| Crystal | System | Functional | Remark | Cl–Al bond length [Å] | Hydrogen-bond distance to the H of the donor O–H group [Å] | Height along the surface normal, measured from the adsorbate-free slab's topmost heavy atom [Å] |
|---|---|---|---|---|---|---|
| β-Si$_3$N$_4$ (0001) facet functionalized with OH at 6.0/nm² and NH at 6.0/nm² | Cl atom (bonded to Al; accepting an H bond from O; one of 3 alike) of intact adsorbed AlCl3, coverage 0.67 per nm² | r2SCAN+rVV10 | the surface is metastable, as it has a lower form; a bond of the surface opens | 2.15 | 2.28 | 2.2 |